1. B on Si's site with added H near the interface of pseudomorphic Si0.75Ge0.25 on Si(001), 7.6 Å from interface 1 on the Si0.75Ge0.25 side: r2SCAN (remark: one site in one model; not checked against measurements) H dissociation energy to an interstitial site 8.3 Å into Si0.75Ge0.25, EF at EV of Si0.75Ge0.25 (positive if bound) 0.85 eV, hydrogen binding energy (> 0 if bound) relative to the interstitial 8.3 Å within Si0.75Ge0.25, EF at mid-gap of Si0.75Ge0.25 0.78 eV, dissociation energy to interstitial H 8.3 Å inside the Si0.75Ge0.25, Fermi level at the bottom of the Si0.75Ge0.25 conduction band 0.21 eV
2. regular Si-Si bond with added H near the interface of SiO2 on Si0.75Ge0.25(001) strained to Si, 1.5 Å from interface 1 on the Si0.75Ge0.25 side: HSE06 (remark: one site in one model; the passivant doesn't stay bonded at the defect; the defect moves or rebonds away from this site; not checked against measurements) H dissociation energy to an interstitial site 8.3 Å into Si0.75Ge0.25, EF at EV of Si0.75Ge0.25 (positive if bound) 0.87 eV, hydrogen binding energy (> 0 if bound) relative to the interstitial 8.3 Å within Si0.75Ge0.25, EF at mid-gap of Si0.75Ge0.25 1.28 eV, dissociation energy to interstitial H 8.3 Å inside the Si0.75Ge0.25, Fermi level at the bottom of the Si0.75Ge0.25 conduction band 0.96 eV